First-principles data

According to HSE06@PBE, a (1 0 0) slab of SnGeO<sub>4</sub> (space group Cmmm) (film thickness 12.9 Å) has a conduction band minimum below the vacuum level of 6.97 eV.
At the PET-OMat-S (machine-learned potential) level, a (0 0 1) slab of pyrite-type copper diselenide (film thickness 9.1 Å) shows a surface energy σ of 0.14 J m-2.
At the PET-OMat-S (machine-learned potential) level, a (0 0 1) slab of copper (film thickness 8.9 Å) shows a surface energy σ of 1.60 J m-2. Experiment gives Cu (Fm-3m) a mean surface energy of 1.75 J/m² (in ultra high vacuum or helium).
According to DFT-r2SCAN, a neutral C vacancy (site 5 of 8) in SnSi7C8 (space group Cm) (32-atom cell) has an average outward movement of the atoms coordinating the defect site of 0.080 Å and a greatest distance moved by any host atom of 0.103 Å.
At the vdW-DF-C09 level, NbWMo<sub>2</sub>S<sub>8</sub> (space group Pmm2) shows a near-Fermi-level density of states (DOS, window half-width ≈ 0.4 eV) of 0.301 states/eV per atom.
At the SevenNet-0 (machine-learned potential) level, a neutral O vacancy (site 3 of 5) in Sc2TiSiO7 (space group Cm) (33-atom cell, from the pure elements) shows an E<sub>f</sub> of 5.88 eV.
According to WC, a slab cut parallel to the (010) plane of lead telluride (thickness ≈ 8 Å) has an IP of 4.73 eV.
According to EAM (force field), Pt<sub>5</sub>Au<sub>3</sub> (space group I4/mmm) has an aggregate shear-wave velocity V<sub>S</sub> of 1.545 km s⁻¹ and a Θ<sub>D</sub> (elastic) of 202.7 K.